Computed values

α-nickel monosulfide was studied in r2SCAN, where its electron-phonon resistivity at 300 K equals 42 μΩ·cm.
Within PBEsol, HfTi3N4 (space group P-6m2) is found to have an electron-phonon resistivity at 300 K of 19 μΩ·cm.
HfB2 (hafnium diboride) (space group P6/mmm) (using the TiB2 cell parameters) was studied in r2SCAN, where its electron-phonon resistivity at 300 K equals 3 μΩ·cm. Experiment gives unstrained HfB2 (hexagonal, P6/mmm) a resistivity of 9 μΩ cm.
Within PBEsol, rutile iridium dioxide ((001)-plane biaxial strain: -2.4%) is found to have an electron-phonon resistivity at 300 K of 7 μΩ·cm. As measured, unstrained IrO2 (rutile, P42/mnm) has a resistivity of 49 μΩ cm (300 K).